{"compound": "Al5Ni3Mo4B4", "space_group": "Pmmm", "method": "r2SCAN", "mean linear thermal expansion coefficient at 300 K within the full quasi-harmonic approximation (r2SCAN) [ppm/K]": 8.8, "percentage of the positive CTE contribution offset by negative-Grüneisen modes at 300 K (r2SCAN) [%]": 0.0}
{"compound": "Zn5TmLi3", "space_group": "P-3m1", "method": "r2SCAN", "mean linear thermal expansion coefficient at 300 K within the full quasi-harmonic approximation (r2SCAN) [ppm/K]": 25.3, "percentage of the positive CTE contribution offset by negative-Grüneisen modes at 300 K (r2SCAN) [%]": 0.0, "product of the modulus of elasticity E and the squared mean coefficient of linear thermal expansion at 300 K from r²SCAN [J/(m³ K²)]": 40.3}
{"compound": "RhYB4", "space_group": "Cmmm", "method": "r2SCAN", "mean linear thermal expansion coefficient at 300 K within the full quasi-harmonic approximation (r2SCAN) [ppm/K]": 6.8, "proportion of the expansion from positive-γ modes canceled by negative-γ modes at 300 K in r²SCAN [%]": 0.0}
{"compound": "Pb2CaSrTe4", "space_group": "P4/mmm", "method": "r2SCAN, fully quasi-harmonic", "mean linear thermal expansion coefficient at 300 K within the full quasi-harmonic approximation (r2SCAN) [ppm/K]": 26.3}
{"compound": "Ga5Pd3Dy2", "space_group": "Ibam", "method": "r2SCAN", "mean linear thermal expansion coefficient at 300 K within the full quasi-harmonic approximation (r2SCAN) [ppm/K]": 13.2, "percentage of the positive CTE contribution offset by negative-Grüneisen modes at 300 K (r2SCAN) [%]": 0.0}
{"compound": "Al9Re3Pa2", "space_group": "Cmcm", "method": "r2SCAN", "mean linear thermal expansion coefficient at 300 K within the full quasi-harmonic approximation (r2SCAN) [ppm/K]": 8.4, "percentage of the positive CTE contribution offset by negative-Grüneisen modes at 300 K (r2SCAN) [%]": 0.0}
{"compound": "wurtzite aluminium phosphide", "space_group": "P63mc", "method": "r2SCAN, fully quasi-harmonic", "mean linear thermal expansion coefficient at 300 K within the full quasi-harmonic approximation (r2SCAN) [ppm/K]": 3.5, "experimental value": "AlP (F-43m): linear thermal expansion coefficient = 4.5 10⁻⁶/K (300 K)"}
{"compound": "Ni20Mg3P6", "space_group": "Fm-3m", "method": "r2SCAN", "mean linear thermal expansion coefficient at 300 K within the full quasi-harmonic approximation (r2SCAN) [ppm/K]": 12.0, "percentage of the positive CTE contribution offset by negative-Grüneisen modes at 300 K (r2SCAN) [%]": 0.0}
{"compound": "Ru3TmB2", "space_group": "P6/mmm", "method": "r2SCAN", "mean linear thermal expansion coefficient at 300 K within the full quasi-harmonic approximation (r2SCAN) [ppm/K]": 10.6, "percentage of the positive CTE contribution offset by negative-Grüneisen modes at 300 K (r2SCAN) [%]": 0.0}
{"compound": "Ni2LaP2", "space_group": "I4/mmm", "method": "r2SCAN", "mean linear thermal expansion coefficient at 300 K within the full quasi-harmonic approximation (r2SCAN) [ppm/K]": 7.9, "proportion of the expansion from positive-γ modes canceled by negative-γ modes at 300 K in r²SCAN [%]": 11}
{"compound": "LaTaO4", "space_group": "C2/c", "method": "r2SCAN", "mean linear thermal expansion coefficient at 300 K within the full quasi-harmonic approximation (r2SCAN) [ppm/K]": 10.5, "percentage of the positive CTE contribution offset by negative-Grüneisen modes at 300 K (r2SCAN) [%]": 0.0, "experimental value": "LaTaO4 (layered perovskite): linear thermal expansion coefficient = 5.33 10⁻⁶/K (dilatometry)"}
{"compound": "Eu2MgSi2O7", "space_group": "P-421m", "method": "r2SCAN", "mean linear thermal expansion coefficient at 300 K within the full quasi-harmonic approximation (r2SCAN) [ppm/K]": 9.5, "percentage of the positive CTE contribution offset by negative-Grüneisen modes at 300 K (r2SCAN) [%]": 0.0}